{"compound": "Pb4SeTe3", "space_group": "Cmmm", "method": "GFN1-xTB (tight binding)", "atomic volume [Å³ per atom]": 29.1}
{"compound": "SrMgAg", "space_group": "Pnma", "method": "vdW-DF-cx", "atomic volume [Å³ per atom]": 27.1}